Calculated properties

Crystal & Symmetry & System & Theory & Result \\
\hline
GdScSi & I4/mmm & - & GGA-PBEsol & density of electronic states g(E) within roughly 0.2 eV on either side of the Fermi level 0.839 states/eV per atom; DOS spin polarization near E_F 13.85 %; maximum atom-resolved spin moment 7.274 μB \\
IrRhPd & P3̄m1 & (101̄1) surface plane, t_film = 9.2 Å & r2SCAN+SOC & density of electronic states g(E) within roughly 0.2 eV on either side of the Fermi level 1.371 states/eV per atom \\
Au₃SnBi₃ & - & (101̄1) surface slab, slab thickness of about 14 Å, surface indexed in the ordered cell & HSEsol & density of electronic states g(E) within roughly 0.2 eV on either side of the Fermi level 0.344 states/eV per atom \\
Ir3Si2 & P-3m1 & (11-20) surface, 4.0 Å film & GGA-PBEsol & density of electronic states g(E) within roughly 0.2 eV on either side of the Fermi level 1.013 states/eV per atom \\
ScNi₂Zn & P4/mmm & (110) surface plane, t_film = 11.0 Å & HSE & density of electronic states g(E) within roughly 0.2 eV on either side of the Fermi level 0.340 states/eV per atom \\
NpSe₃ & P2₁/m & - & r2SCAN+D3(BJ) & density of electronic states g(E) within roughly 0.2 eV on either side of the Fermi level 0.413 states/eV per atom; DOS spin polarization near E_F 100 %; maximum atom-resolved spin moment 3.071 μB \\
V₄N₂PAs & P6̄m2 & (112̄0) surface plane, t_film = 7.5 Å & optB88-vdW & density of electronic states g(E) within roughly 0.2 eV on either side of the Fermi level 0.727 states/eV per atom \\
NbPd & - & (100) surface slab, about 9 Å thick, orientation given in the ordered crystal's axes, with vanadium in place of the outermost niobium & v2-sregTM & density of electronic states g(E) within roughly 0.2 eV on either side of the Fermi level 0.945 states/eV per atom; DOS spin polarization near E_F 25.60 %; maximum atom-resolved spin moment 1.011 μB \\